{"compound": "AgNiIrF6", "space_group": "P-31c", "method": "r2SCAN+U", "hole mass (in the ab plane) [m_e]": 9.5, "hole mass (along c) [m_e]": 5.9}
{"compound": "triclinic PtAu₂F₈", "space_group": "P1̄", "method": "r2SCAN+rVV10", "hole mass (at 11° from [01−1]) [m_e]": 4.9, "hole mass (at 4° from a) [m_e]": 5.7}
{"compound": "monoclinic GeOF₂", "space_group": "C2/m", "method": "r2SCAN+rVV10", "hole mass (along c) [m_e]": 5.0, "hole mass (along b) [m_e]": 6.0}
{"compound": "CsLuP2Se7", "space_group": "C2", "method": "r2SCAN+rVV10", "hole mass (at 22° from c) [m_e]": 1.8, "hole mass (at 8° from [101]) [m_e]": 2.1, "hole mass (along b) [m_e]": 2.3}